Q: What does r2SCAN+rVV10 give for the (023) surface of HgSnSe (Cmme)?
A: The surface formation energy is 0.39 J/m².

Task: estimate the PBEsol result for a (310) slab of zinc silicate-III.
Answer: surface formation energy 0.81 J/m²